Calculated properties

1. BaPdAg intermetallic (P-6m2), Cd incorporated on the Ag sublattice, 1 out of 12: BEEF-vdW (remark: doubtful: it includes the strain energy of another functional's geometry) substitution energy -0.26 eV
2. TaNi5 intermetallic (C2/m), (100)-oriented surface, 11.4 Å thick layer: HSE12s density of states within about 0.2 eV of the Fermi level 0.382 states/eV per atom
3. ScTi2N2 (scandium titanium nitride) (Immm), (010)-oriented surface, 8.2 Å thick layer: HSE (remark: doubtful: it includes the strain energy of another functional's geometry) surface energy 1.82 J/m²
4. Au4In2SnSb (I4/mmm), (100) surface, 8.4 Å film: HISS (remark: doubtful) density of states within about 0.2 eV of the Fermi level 0.340 states/eV per atom
5. K3WS4 (potassium tungsten sulfide) (I-43m): r2SCAN-L (remark: doubtful: it includes the strain energy of another functional's geometry) formation energy -1.11 eV per atom
6. Cd2Zn3STe4 (R3m): r2SCAN+rVV10 volume 28.8 Å³ per atom
7. Cs2HgBr (cesium mercury bromide) (Cmcm), (001)-oriented surface, 5.2 Å thick layer: HSE (remark: doubtful: it includes the strain energy of another functional's geometry) surface energy 0.13 J/m²
8. lead sesquioxide (Pb2O3) (Pnma): r2SCAN+rVV10 formation energy -1.12 eV per atom [measured: Pb2O3 (P21/c): formation enthalpy -491.7 kJ/mol, or -1.019 eV/atom (298 K)]